Simulation summary

F-terminated amorphous SiO<sub>2</sub> (4.1 F nm⁻²), (cyclopentadienyl)tris(dimethylamido)hafnium adsorbed, cell footprint 1.45 nm²
functional: HSE06-D3(BJ)//r2SCAN+rVV10
remark: not checked against measurements; one patch of a glass that a learned potential made; the slab has a lower form
molecular adsorption energy (negative if bound): -0.90 eV